Simulation summary

* gaseous TiCpH3, name: (cyclopentadienyl)trihydridotitanium: ωB97X-D3(BJ) max. bond angle H-Ti-H 111 °